DFT results

## Ca2In2Bi3 (C2/m)
r²SCAN results
density of states N(E) averaged over approximately EF ± 0.2 eV: 0.227 states/eV per atom

## TaNbCo (Fmmm), (110) surface, 4.3 Å film
SOGGA results
density of states N(E) averaged over approximately EF ± 0.2 eV: 1.281 states/eV per atom

## BaLaZn2Si2 (P-3m1)
MS-PBEl results
density of states N(E) averaged over approximately EF ± 0.2 eV: 0.532 states/eV per atom

## Co2PtNi (I4/mmm)
r2SCAN+rVV10 results
density of states N(E) averaged over approximately EF ± 0.2 eV: 0.711 states/eV per atom
average Fermi velocity: 4.412 10⁵ m/s
spin polarization near the Fermi level: -61.16 %
largest single-site spin moment (m_max): 2.075 Bohr magnetons

## SrAg4 (I4/mmm)
v2-sregTM results
density of states N(E) averaged over approximately EF ± 0.2 eV: 0.369 states/eV per atom

## NbVMo2B4 (Amm2)
HISS results
density of states N(E) averaged over approximately EF ± 0.2 eV: 0.327 states/eV per atom

## SrNiCuSi (R3m), (11-20) face, t_film = 6.1 Å
GGA-PBEsol results
density of states N(E) averaged over approximately EF ± 0.2 eV: 0.766 states/eV per atom

## ScPt2Zn2Ga2 (R-3m), (0001) face, t_film = 13.8 Å
r2SCAN-L results
density of states N(E) averaged over approximately EF ± 0.2 eV: 0.498 states/eV per atom

## FePt5Zn4 (P4/mmm), (110) surface, 7.9 Å film
r²SCAN results
density of states N(E) averaged over approximately EF ± 0.2 eV: 0.409 states/eV per atom
spin polarization near the Fermi level: -27.49 %
largest single-site spin moment (m_max): 3.434 Bohr magnetons

## Fe2Co (I4/mmm), (110) face, t_film = 9.9 Å
GGA-PBEsol results
density of states N(E) averaged over approximately EF ± 0.2 eV: 0.714 states/eV per atom
spin polarization near the Fermi level: -49.33 %
largest single-site spin moment (m_max): 2.781 Bohr magnetons

## Co4Ni (Immm), (001) face, t_film = 12.2 Å
r²SCAN results
density of states N(E) averaged over approximately EF ± 0.2 eV: 0.906 states/eV per atom
spin polarization near the Fermi level: -68.45 %
largest single-site spin moment (m_max): 1.963 Bohr magnetons

## Y3Sb2S (P-3m1)
HSE03 results
density of states N(E) averaged over approximately EF ± 0.2 eV: 0.263 states/eV per atom

## Mg2ZnSi (Amm2), (010) face, t_film = 9.7 Å
WC results
remark: doubtful
density of states N(E) averaged over approximately EF ± 0.2 eV: 0.314 states/eV per atom

## ScMo2Al4 (I4/mmm)
r²SCAN results
density of states N(E) averaged over approximately EF ± 0.2 eV: 0.458 states/eV per atom

## CuIn2Sb2 (P2_1/c), (001) face, t_film = 5.6 Å
GGA-PBEsol results
remark: doubtful
density of states N(E) averaged over approximately EF ± 0.2 eV: 0.278 states/eV per atom

## CuSn4 (P4/nbm), (100) face, t_film = 6.3 Å
HSEsol+SOC results
remark: doubtful
density of states N(E) averaged over approximately EF ± 0.2 eV: 0.274 states/eV per atom